Task: estimate the SOGGA result for Tl3InH4S4 [P1] (remark: doubtful: it includes the strain energy of another functional's geometry).
Answer: energy of mixing from InHS and TlHS in the P-1 structure -5.650 meV/atom